DFT (r2SCAN) run on tetragonal CaZn₂Sn₂(100) surface (I4/mmm), 9.0 Å thick layer finished: average DOS within approximately ±0.2 eV of the Fermi level = 0.368 states/eV per atom
DFT (r2SCAN) run on tetragonal iridium(IV) oxide (IrO₂) (P4₂/mnm), Co replacing Ir (Co(Ir)), x_Co = 6.25% finished: average DOS within approximately ±0.4 eV of the Fermi level = 0.461 states/eV per atom